First-principles data

According to r²SCAN+rVV10, a polar Pca2_1 Hf₀.₅Zr₀.₅O₂(001) slab between the O faces of two RuO₂(100) electrodes shorted together (8 cation planes thick, ordered alloy, rutile RuO2 strained to fit the film, abrupt single-domain model, polarization counted from cubic fluorite, polarized from bottom to top, with one O moved from the film's outermost layer into the electrode at the top interface, one per 79 Å², neutral cell, planes counted from the interface that the polarization points away from) (remark: not checked against measurements; the moved atom left the layer that it was put in; the defect is spread over several sites; the film became distorted at an interface) has a band shift due to the defect at cation plane 1, relative to EF of -0.05 eV, a band shift due to the defect at cation plane 2, relative to EF of -0.05 eV, a band shift due to the defect at cation plane 3, relative to EF of -0.05 eV, a band shift due to the defect at cation plane 4, relative to EF of -0.09 eV, a band shift due to the defect at cation plane 5, relative to EF of -0.13 eV and a band shift due to the defect at cation plane 6, relative to EF of -0.19 eV. According to HSE06 on r²SCAN geometries, an O atom (bonded to 1 In and 2 Ga at 1.86 to 2.20 Å) in amorphous phase of InGaZnO₄ (3 K/ps quench) (pristine, quenched model 7) (remark: such values missed their lab check; a learned potential made the glass) has a NQCC C_Q for ¹⁷O of 5.96 MHz. At the rev-vdW-DF2 with spin-orbit coupling level, a 4-layer stack of InSe in AbbA BaaB AccA CaaC stacking (stacking sequence read from the bottom up, capital letters denote anions) (remark: not checked against measurements) shows a VBM energy at 0.15 of the way from Γ to K, with the vacuum level above the slab set to zero of -5.625 eV, a wavefunction weight on layer 1 from the bottom at the valence band edge Ev of 15 %, a wavefunction weight on layer 2 from the bottom at the valence band edge Ev of 35 %, a wavefunction weight on layer 3 from the bottom at the valence band edge Ev of 35 %, a wavefunction weight on layer 4 from the bottom at the valence band edge Ev of 16 % and a conduction band minimum at Γ relative to the top vacuum level of -5.026 eV. At the LAK on r²SCAN geometries level, an O atom (bonded to 4 Ga; 2.51 Å from the defect) at an O vacancy holding one H (charge -1; as H on metal; the missing O was bonded to 3 Ga; nearest metals Ga at 1.7 Å, Ga at 1.9 Å, Ga at 2.3 Å, Ga at 3.4 Å and Ga at 3.6 Å) in amorphous form of Ga₂O₃ (remark: such values missed their lab check; a learned potential made the glass; metals trap two of the electrons, and in HSE06 such forms are almost never as stable as charge +1) shows a NQCC C_Q for ¹⁷O of 4.78 MHz. At the HSE06 level, the complex formed by hydrogen at an interstitial site and a nitrogen vacancy defect in h-boron nitride (space group P6₃/mmc) (at the measured lattice, charge +1, spin 1/2, about Cs symmetry, nucleus: H with 1 B at 1.22 Å, part of the defect, 2.07 Å from the atom with the most spin) (remark: this charge is never the stable one) shows a weakest principal component of the ¹H hyperfine interaction of 147 MHz, an intermediate-magnitude principal value of the ¹H hyperfine tensor of 151 MHz and a ¹H principal hyperfine coupling constant (largest in magnitude) of 190 MHz. At the r2SCAN level, Ag at the Σ19 (331)[1-10] symmetric tilt grain boundary in fcc Cu (substitutional at Cu site, 3.59 solute atoms/nm²) shows a shortest Ag–Cu interatomic distance of 2.50 Å, a shortest silver-silver distance of 2.53 Å, a Bader charge qB of the Ag impurity of -0.05 e and a segregation-induced normal expansion of the grain boundary, relative to the undecorated boundary of 0.20 Å. According to r²SCAN+rVV10, the reaction PH* → P* + H* (decomposition of an adsorbed fragment; the group's H moves to a surface Si atom that is two bonds from its site) bridging the two atoms of one dimer (Si and Si) on clean Si(001)-(2×1) apart from the reaction site (slab model with a 2.36 nm² lateral cell) (remark: the path was followed in a higher electronic state) has a zero-point vibrational energy (ZPVE) correction to the reaction energy of -0.01 eV. At the rev-vdW-DF2 level, RhHCl2 adsorbed on Rh(111) (remark: this method missed its lab check) shows a ΔEf (vs. Rh(s), HCl(g), H₂(g)) of -1.64 eV. According to ωB97M-V//ωB97X-D3(BJ), the reactant complex of the gas-phase protolysis Cu(Me-amd) + HCOOH → Cu(HCOO) + HMe-amd (singlet; HMe-amd: N,N'-dimethylacetamidine, Me-amd: N,N'-dimethylacetamidinate) (remark: not checked against measurements) has an enthalpy at 298 K with respect to the infinitely separated reactants of -76.3 kJ mol⁻¹. At the RPBE//r²SCAN+rVV10 level, the reaction Ru* + 2 Hacac(g) → Ru(acac)2(g) + H2(g) at the added Ru atom (originally bonded to 3 Ru) on (0001) surface of ruthenium with one adatom (periodic surface cell, 1.57 nm² in area) (remark: not checked against measurements; its electronic state is in doubt) shows an overall reaction energy, normalized per atom removed of 0.79 eV. At the B2GP-PLYP-D3(BJ)//ωB97X-D3(BJ) level, gaseous IrI⁻ (quartet, anion of: iridium monoiodide) (remark: a ground state's spin is unsure) shows an electronic energy of the S = 1/2 state relative to the S = 3/2 state of 0.17 eV. According to r2SCAN, F at a vacancy trap on the Ru sublattice of Ru₂Al₃ (space group I4/mmm) (F neighboring 5 Al, incl. Ru vacancy formation, μ_F from F₂(g), μ_Ru from pure Ru) (remark: not checked against measurements) has a solution energy without ZPE correction of -0.78 eV and a ZPE-corrected solution energy of -0.77 eV. According to CCSD(T)//PBE0-D3(BJ), the gas-phase reaction CH3CH2CH2CH3 → CH3CHCHCH3 + H2 (remark: not checked against measurements) has a reaction enthalpy at 298 K of 116.8 kJ mol⁻¹. At the HSE06 ΔSCF on r²SCAN+rVV10 geometries level, a C atom (bonded to H, 2 C and Mg; one of 5 alike) of intact adsorbed MgCp2 on hydroxyl-covered (0001) face of alpha-Al₂O₃ bearing 15.3 bridged OH groups per square nanometre (θ = 0.73 nm⁻²) (remark: its lab check passed, but had no case like this; partly dissociated, with a bond stretched by over 18%) shows a C 1s core-level binding energy (CLBE, from the surface's pre-adsorption vacuum level, aligned to one measured peak) of 287.82 eV. At the r²SCAN+rVV10 level, the ligand transfer F* + SiHCl(CH3)2 → Cl* + SiHF(CH3)2, which hands Cl to a top Zr atom (originally bonded to 5 F and 3 O) on F-terminated m-ZrO₂(1̄11) (18.0 F nm⁻²) (periodic surface cell, 1.33 nm² in area) (remark: not checked against measurements; the starting site has a lower form; the surface is metastable, as it has a lower form) shows a reactant adsorption energy before reaction (negative means binding) of -0.66 eV and a ΔE from separated reactants to adsorbed products, prior to desorption of 0.39 eV. At the r²SCAN ΔSCF on r²SCAN+rVV10 geometries level, an S atom (in F4S, which has no bond to the surface; bonded to 4 F) of reacted SF6 (split into F4S (with no bond to the surface) and 2 × F (on Si)) on Si₀.₅Ge₀.₅(100)-2×1 with 1 ML of H (one on every dimer atom) (θ = 0.82 nm⁻²) (remark: not checked against measurements; one random arrangement of the alloy; other products may be lower) shows an initial-state contribution to the S 2p3/2 core-level shift relative to S bonded to 6 F in gas-phase SF₆ of -3.32 eV.